Calculations on the reaction O-SiMe3* + SiH2Cl2 → O-SiH2Cl* + SiMe3Cl (inhibitor's displacement; following O-H* + SiMe3(NMe2) → O-SiMe3* + HNMe2; the grafted Si is bonded to one O of the surface) on α-cristobalite SiO2(101) with single silanols (one OH per surface Si) at 4.9 per nm² (cell cross-section 1.63 nm² parallel to the surface) with rev-vdW-DF2//r2SCAN+rVV10 (remark: not checked against measurements) yield an adsorption energy prior to reaction, negative for binding of -0.39 eV and an energy of reaction from isolated reactants to isolated products, at the best site identified of 0.01 eV.
With rev-vdW-DF2//r2SCAN+rVV10, we obtain for the reaction SiHCl3(g) → SiHCl2* + Cl* (dissociative adsorption) at the two atoms of one dimer (bare Si and bare Si) on hydrogen-covered Si(001)-(2×1) surface, apart from the reaction site, with one arsenic atom in the nearest equivalent top-layer site that has no bond to the reaction site (As not H-terminated, 2.36 nm² slab cell) (remark: not checked against measurements) an adsorption energy prior to reaction, negative for binding of -0.39 eV and a reaction energy relative to the separated reactants of -2.29 eV.
With RPBE//r2SCAN+rVV10, we obtain for the reaction Si2H6(g) → Si2H5* + H* (dissociative adsorption) at two neighbouring rebonded atoms at a step's foot (bare Si and bare Si) on clean vicinal Si(001)-2×1 with rebonded SB steps (cell cross-section 4.73 nm² parallel to the surface) (remark: not checked against measurements; other bonds change too; the steps were kept buckled, though a level form with spins is lower in some methods) an adsorption energy prior to reaction, negative for binding of 0.05 eV.
Calculations on the etch step *In + *OH + HBr(g) → *In-Br + H2O(g) (HBr turning OH into H2O, with its Br going to In) on amorphous InGaZnO4 surface with an OH density of 6.9 nm⁻² (simulation cell with a 1.16 nm² cross-section parallel to the surface) with r2SCAN+rVV10 (remark: not checked against measurements; one patch of a glass that a learned potential made; the surface is metastable, as it has a lower form) yield a pre-reaction adsorption energy, negative for a bound state of -0.47 eV, a reaction energy from the separated reactants to the separated products of -1.26 eV, a final-state energy before desorption, relative to the separated reactants of -1.70 eV and an energy of the desorbed gaseous product relative to its adsorbed state of 0.44 eV.
Calculations on the etch step Cl2(g) → Cl (on the site's neighbour Ge and the site's own Ge) + Cl (on the site's own Ge), with the surface's Ge-Ge parted (the first reaction of Cl2 near the Ge-Si back bond of (*Ge)(*Si)GeCl2; once the site has reacted with 1 Cl2) on Si0.5Ge0.5(100)-(2×1), with one Cl on each dimer atom (at a site with one Ge that starts bonded to Cl at 2.18, Cl at 2.27, Si at 2.44 and Ge at 2.52 Å, 1.22 nm² cell) with HSE06-D3(BJ)//r2SCAN+rVV10 (remark: not checked against measurements; includes the strain of a crowded layer; one random arrangement of the alloy) yield a pre-reaction adsorption energy (negative = favorable) of -0.20 eV and a reaction energy from separated reactants to product of -1.75 eV.
With RPBE//r2SCAN+rVV10, we obtain for the reaction Ga(C2H5)3(g) + H* → Ga(C2H5)2* + C2H6(g) (exchange with a surface group; the molecule's C atom bonds to the surface group's H atom, and the rest of the molecule stays on the surface) at a surface P atom on H-covered InP(001)-2×2 (one H on each dimer, 1.39 nm² cell) (remark: not checked against measurements) an adsorption energy prior to reaction, negative for binding of 0.19 eV, a reaction energy from separated reactants to separated products of -1.03 eV and a product-complex energy relative to the separated reactants (products adsorbed, not yet desorbed) of -0.34 eV.
Calculations on the reaction BH3(g) → BH2* + H* (dissociative adsorption; BH2 goes to the Sn atom and H to the Ge atom) at the two atoms of one dimer (bare Ge and bare Sn) on otherwise H-terminated Ge(001)-(2×1) (cell cross-section 2.56 nm² parallel to the surface) with RPBE//r2SCAN+rVV10 (remark: not checked against measurements) yield an adsorption energy prior to reaction, negative for binding of -0.77 eV and a reaction energy relative to the separated reactants of -0.81 eV.
With r2SCAN+rVV10, we obtain for the reaction C2H2(g) → C2H2* (addition to dangling bonds; one C atom bonds to the bare site) at a bare C atom on otherwise H-terminated diamond (111) surface (neighbouring C atom carrying H, lateral cell area 0.88 nm²) (remark: not checked against measurements) an adsorption energy prior to reaction, negative for binding of -0.22 eV and a reaction energy relative to the separated reactants of -1.03 eV.
With r2SCAN+rVV10, we obtain for the reaction SiHCl3(g) → SiHCl2* + Cl* (dissociative adsorption) at two bonded surface atoms (bare Ge and bare Ge) on Ge(110) with H termination away from the reaction site (cell cross-section 1.36 nm² parallel to the surface) (remark: not checked against measurements) an adsorption energy prior to reaction, negative for binding of -0.36 eV and a reaction energy relative to the separated reactants of -1.59 eV.
Calculations on the etch step (*N)SnF3 + HF(g) → *NH + SnF4(g) (HF breaking the last Sn-N back bond; once the site has reacted with 2 HF; Sn in place of the reacting Si atom; the site also has a dative bond to *NH; the site also has a dative bond to *NH2) on β-Si3N4(0001) with 6.0 NH2 and 6.0 NH per nm² (1.50 nm² cell) with HSE06-D3(BJ)//r2SCAN+rVV10 with a ωB97M-V cluster correction (remark: not checked against measurements) yield a pre-reaction adsorption energy (negative = favorable) of -0.69 eV, a reaction energy from separated reactants to separated products of 1.46 eV, an adsorbed product complex energy with respect to the isolated reactants of -1.19 eV and an energy required to desorb the volatile reaction product of 2.65 eV.
With HSE06-D3(BJ)//r2SCAN+rVV10, we obtain for the reaction SiH2Cl2(g) → SiHCl2* + H* (dissociative adsorption; SiHCl2 goes to the Si atom and H to the Ga atom) at the two atoms of one dimer (bare Si and bare Ga) on clean Si(001)-2×1 (2.36 nm² cell) (remark: not checked against measurements) an adsorption energy prior to reaction, negative for binding of -0.68 eV and a reaction energy relative to the separated reactants of -1.66 eV.
Calculations on the reaction SiHCl3(g) → SiHCl2* + Cl* (dissociative adsorption) at the two atoms of one dimer (bare Si and bare Si) on Si(001) 2×1 surface, H-terminated away from the reaction site, with one C atom immediately beneath the site (cell cross-section 2.36 nm² parallel to the surface) with rev-vdW-DF2//r2SCAN+rVV10 (remark: not checked against measurements) yield an adsorption energy prior to reaction, negative for binding of -0.42 eV and a reaction energy relative to the separated reactants of -2.44 eV.
With r2SCAN+rVV10, we obtain for the etch step CH3Cl(g) → CH3 (on 1 O) + Cl (on 1 Ti) (CH3Cl breaking its C-Cl bond) on bare tetragonal SrTiO3(001), TiO2-ended (1.21 nm² cell) (remark: not checked against measurements) a pre-reaction adsorption energy, negative for a bound state of -0.66 eV and a reaction energy from the separated reactants to the product of -1.48 eV.
With HSE06-D3(BJ)//r2SCAN+rVV10, we obtain for the etch step Br2(g) → Br (on 1 Al and 1 N) + Br (on 1 Al) (Br2 breaking its Br-Br bond) on uncovered AlN (10-10) crystal face (computational cell spanning 0.93 nm² in the surface plane) (remark: not checked against measurements) a pre-reaction adsorption energy (negative = favorable) of -1.59 eV and a reaction energy from separated reactants to product of -2.85 eV.
Calculations on the reaction O-H* + SiMe3(NEt2) → O-SiMe3* + HNEt2 (first ligand exchange) on hydroxylated α-Al2O3(0001), with 15.3 bridging OH per nm² (1.37 nm² cell) with HSE06-D3(BJ)//r2SCAN+rVV10 (remark: not checked against measurements) yield an adsorption energy prior to reaction, negative for binding of -0.90 eV, a reaction energy from separated reactants to separated products of -0.68 eV, an energy of reaction from isolated reactants to isolated products, at the best site identified of -0.75 eV, a product-complex energy relative to the separated reactants (products adsorbed, not yet desorbed) of -1.20 eV and an energy needed to release the adsorbed product into the gas phase of 0.52 eV.
With RPBE//r2SCAN+rVV10, we obtain for the ligand transfer F* + Hacac → acac* + HF, which hands acac to a top Hf atom (originally bonded to 5 F and 3 O) on fluorinated monoclinic HfO2(-111), with 18.3 F per nm² (1.31 nm² cell) (remark: not checked against measurements; the starting site has a lower form; the surface is metastable, as it has a lower form) a pre-reaction adsorption energy, negative for a bound state of 0.11 eV and a reaction energy from the separated reactants to the separated products of 0.92 eV.
Calculations on the reaction MoO2Cl2 → MoO2Cl* + Cl* (dissociative adsorption) on bare β-Ga2O3(010) (1.37 nm² cell) with rev-vdW-DF2//r2SCAN+rVV10 (remark: not checked against measurements) yield an adsorption energy prior to reaction, negative for binding of -2.76 eV, a reaction energy relative to the separated reactants of -2.93 eV and a reaction energy at the most stable site found, from separated reactants to product of -3.97 eV.
Calculations on the ligand transfer F* + GeCl4 → Cl* + GeFCl3, which hands Cl to a top Zr atom (originally bonded to 5 F and 3 O) on fluorinated m-ZrO2(-111) with 18.0 F/nm² (simulation cell with a 1.33 nm² cross-section parallel to the surface) with RPBE//r2SCAN+rVV10 (remark: not checked against measurements; the starting site has a lower form; the surface is metastable, as it has a lower form) yield a pre-reaction adsorption energy, negative for a bound state of 0.35 eV, a reaction energy from the separated reactants to the separated products of 0.65 eV, a final-state energy before desorption, relative to the separated reactants of 2.00 eV and an energy of the desorbed gaseous product relative to its adsorbed state of -1.36 eV.